DFT results

At the HSE level, NaCl-type MgSe shows a magnetization M of 0.00 Bohr magnetons per atom.
According to r²SCAN, WRuOs6 in P-6m2 has an elastic shear modulus of 247 GPa and an elastic modulus of 614 GPa.